Calculated properties

Compound & Case & Method & Remark & TS energy shift, covered minus clean surface, gas-referenced [eV] \\
\hline
adsorbed Ru(acac)2(CO)$_2$ → adsorbed Ru(acac)(CO)$_2$ + adsorbed acac on Ru(0001) pre-covered by NH at 3.8 nm⁻² & 1.59 nm² cell, acac: acetylacetonate & RPBE//rev-vdW-DF2 & DFT didn't follow the whole path; the clean surface's value is doubtful & 0.64 \\